| Formula | Space group | Case | Method | Remark | Result |
|---|---|---|---|---|---|
| Nb8Fe (010) surface | Fmmm | 9.7 Å slab | HISS | - | density of electronic states g(E) within roughly 0.2 eV on either side of the Fermi level 0.733 states/eV per atom |
| CdHg6Te7 | Cm | neutral Te monovacancy (site 7 of 7), 42-site supercell | MN15 | - | computed maximum gap around the Fermi energy 0.864 eV; computed E_LUMO − E_HOMO 0.864 eV |
| SrTiF5 | C2/c | Zr substituting for Ti, 1 in 4 | DFT-PBEsol | - | substitution energy E_sub -0.2 eV |
| CoCr2Se4 (110) surface | C2/m | 6.8 Å slab | PBEsol+DMFT | - | largest long-lived d-shell local moment in the paramagnetic state 3.536 μB; largest equal-time local magnetic moment of any d shell 3.744 μB |
| Mg5La2Y (110) surface | I4/mmm | 7.7 Å slab | DFT-r2SCAN | - | E_surf 0.9 J/m2 |
| Sn3Ge2C3 | R3m | - | DFT-r2SCAN | - | mean atomic volume 18 A^3/atom |
| RbCdZrF7 | Cmcm | Bi on the Cd site, site fraction 1/4 | DFT-HSE06 | - | computed maximum gap around the Fermi energy 4.351 eV; computed E_LUMO − E_HOMO 2.127 eV; net spin magnetic moment per cell 1 μB; largest local magnetic moment (spin contribution) 0.246 μB |
| Mn2Fe (001) surface | C2/c | 5.9 Å slab | vdW-DF-cx | doubtful | density of electronic states g(E) within roughly 0.2 eV on either side of the Fermi level 1.796 states/eV per atom |
| HfIn2 | - | (001) film, about 13 Å thick, with Al for the outermost In | DFT-PBEsol | - | average nearest-neighbour interatomic distance 2.999 Å; thickness between the outermost atoms 11.38 Å; nearest-neighbour separation between a substitutional atom and the host film 3.097 Å |
| CaSn2Te3 | P-3m1 | - | MACE-MPA-0 (machine-learned potential) | - | mean atomic volume 33 A^3/atom |
| Cr5Fe3 (010) surface | Cmmm | 5.9 Å slab | DFT-r2SCAN | doubtful | electron work function 4.8 eV |
| Y2MnSeS3 | R-3m | - | DFT-PBEsol | - | largest local magnetic moment (spin contribution) 4.219 μB; enthalpy of mixing ΔH_mix from the Fd-3m end members Y2MnS4 and Y2MnSe4 3.075 meV atom⁻¹ |
| ordered Sn0.8Ge0.2Te | I4 | - | PET-OMat-S (machine-learned potential) | - | mean atomic volume 32 A^3/atom |
| Mg2GaGe (010) surface | P21/m | 4.0 Å slab | DFT-r2SCAN | - | ionization energy 4.0 eV |
| Sc4AsS3 | Cmmm | - | DFT-r2SCAN | - | density of electronic states g(E) within roughly 0.4 eV on either side of the Fermi level 0.477 states/eV per atom |
| SrZn2Sn2 (100) surface | P21/m | 4.7 Å slab | HSEsol | - | computed band gap 0.0 eV |
| Mg2Zn3Al | R-3m | neutral Al-on-Zn antisite, 24-atom cell | WC | - | density of electronic states g(E) within roughly 0.4 eV on either side of the Fermi level 0.343 states/eV per atom |
| Cu3AgHg2Sn2Te8 | C2 | - | DFT-HSE06 | - | computed band gap 0.4 eV |
| Ta2VO6 (010) surface | C2/m | 7.4 Å slab | TM | doubtful: it includes the strain energy of another functional's geometry | E_surf 1.1 J/m2 |
| Ta6Mo5Co | Immm | neutral C at an interstitial site, 24-atom supercell, referenced to the pure elements | DFT-HSE06 | doubtful: it includes the strain energy of another functional's geometry | defect formation energy -0.1 eV |
| Sn4S6SeTe | R3m | neutral S vacancy (site 2 of 2), 24-atom cell | DFT-HSE06 | - | computed maximum gap around the Fermi energy 0.317 eV; computed E_LUMO − E_HOMO 0.317 eV |
| Au3Ag | Cmmm | Cu substituting for Ag, 1 in 8 | HSEsol | - | density of electronic states g(E) within roughly 0.4 eV on either side of the Fermi level 0.222 states/eV per atom |
| Pb4SnS2Se3 (010) surface | Cm | 6.4 Å slab | TM | - | ionization energy 4.4 eV |
| RhPCl2 | P3m1 | - | optB86b-vdW | doubtful: it includes the strain energy of another functional's geometry | formation enthalpy -0.9 eV/atom |
| MgLaPtIn3 | Pmma | - | DFT-r2SCAN | - | computed band gap 0.0 eV |
| Ga5AlP5Sb | Pmm2 | Sn on the P site (site 2 of 5), site fraction 1/20 | DFT-HSE06 | doubtful: the run may have ended in a false, metastable or unconverged electronic or spin state | computed maximum gap around the Fermi energy 0.760 eV; net spin magnetic moment per cell 0.000 μB; largest local magnetic moment (spin contribution) 0.102 μB |
| ZrMoGe (001) surface | Pnma | 8.3 Å slab | DFT-HSE06 | - | density of electronic states g(E) within roughly 0.2 eV on either side of the Fermi level 0.514 states/eV per atom |
| Ni4ZnAl | C2/m | (100) surface, 7.6 Å film | DFT-PBEsol | - | computed band gap 0.0 eV |
| LaTiSi | P4/nmm | - | WC | - | density of electronic states g(E) within roughly 0.4 eV on either side of the Fermi level 1.242 states/eV per atom |
| Ca3Ir2Ge4 | C2/m | (010) surface, 4.3 Å film | DFT-PBEsol | - | E_surf 1.1 J/m2 |
| SrGeN2 | P21/c | - | optB88-vdW | - | average electron effective mass 0.31 m₀ |
| ScV2 (110) surface | I4/mmm | 9.0 Å slab | DFT-HSE06 | - | electron work function 4.0 eV |